DFT results

PET-MAD-S 1.6 (machine-learned potential) run on orthorhombic Ta5TiN6 [Imm2] (remark: without LO-TO splitting) finished: top optical phonon = 726 cm-1
DFT-HSE06 run on rhombohedral V2WB6 [R-3m] (remark: without LO-TO splitting) finished: top optical phonon = 936 cm-1
SevenNet-0 (machine-learned potential) run on trigonal SrIr2O6 [P-31m], +1.8% [11-20]/[1-100] shear strain (remark: without LO-TO splitting) finished: top optical phonon = 557 cm-1
PET-OMAD-S (machine-learned potential) run on InAlPAs [Pmm2], on the lattice of InGaPAs (remark: without LO-TO splitting) finished: top optical phonon = 408 cm-1